Task: estimate the RPA, on RPBE's structures result for the (111) facet of La₂Al₃Si (space group No. 25).
Answer: ΔE_ads of CO at the RPA level -0.49 eV